First-principles data

Task: estimate the r²SCAN+rVV10 result for a free-standing (001) film of 6 cation layers cut from monoclinic (P21/c) HfO2 (2×1 cell, bare, doped with 2 La for Hf and 1 O vacancy per 53 Å² cell, dopants in the second cation layer) (remark: this method missed its lab check; the doped film is only metastable with the dopants in the middle).
Answer: La segregation energy with respect to the middle of the slab (negative values favour segregation) -0.464 eV per La